crystal  space group  case  theory  remark  result
MoP  P-6m2  free-standing 1.75 nm thick (0001) film, 11 atomic layers, both faces Mo-terminated, with 5.5 N atoms/nm² adsorbed in an ordered layer on the top face, 300 K, current along [1-100]  PBEsol on rescaled r²SCAN geometries  not checked against measurements  conductance per unit width in the ballistic limit 10.7 G₀/nm; area-normalized ballistic conductance 0.478 ×10¹⁵ S/m²; ratio of ballistic conductance per cross-sectional area to that of the bulk 0.771; electrical conductivity normalized to the bulk value for the same constant relaxation time 0.413; ballistic conductance normalised by that of the bare film for the same transport direction 0.755
ScCuSi  P-62m  r2SCAN structure  HSE06 + Boltzmann transport with a constant mean free path  the same calculation in r2SCAN missed its lab check; so anisotropic that a polycrystal's value can lie far from the mean  normal Hall coefficient at 295 K (low field along a, negative for n-type conduction) -13.0 ×10⁻¹⁰ m³/C; ordinary Hall resistivity per unit field ρH/B at 295 K for weak B along c (negative for electron-like conduction) 21.7 ×10⁻¹⁰ m³/C; ordinary Hall coefficient R0 in the weak-field limit at 295 K, averaged over directions (negative for electron-like carriers) -1.40 ×10⁻¹⁰ m³/C
amorphous multicomponent oxide with In, Ga and Zn cations in a mole ratio of 4:2:3  -  O atom (bonded to 1 Ga and 2 Zn; 3.69 Å from the defect) at interstitial H (charge -1; as a hydroxyl; nearest metals Zn at 2.4 Å, Zn at 2.4 Å, Ga at 2.5 Å, Zn at 2.6 Å and Ga at 2.8 Å)  HSE06 on r²SCAN geometries  such values missed their lab check; a learned potential made the glass; it may ionize in a larger cell; metals trap two of the electrons, and in HSE06 such forms are almost never as stable as charge +1  C_Q(¹⁷O) 4.10 MHz
bare W(110) surface  -  reaction HfCp(NMe2)3 → C11H22HfN3* + H* (by C-H scission; HfCp(NMe2)3 = (cyclopentadienyl)tris(dimethylamido)hafnium) at a full inhibitor layer of 1-hexyne (bound by BuCCH → C6H9* + ½ H2; 5.4 per nm²), at a gas pressure of 10 Pa, in a 1.48 nm² simulation cell  transition-state theory on r²SCAN+rVV10  not checked against measurements; from a constrained structure, not a true saddle; the final products' energy is unknown; with estimated vibrations  lg(r_net / s⁻¹) per site, competing pathways excluded, T = 150 °C -59.5; lg(r_net / s⁻¹) per site, competing pathways excluded, T = 250 °C -49.5; lg(r_net / s⁻¹) per site, competing pathways excluded, T = 350 °C -42.7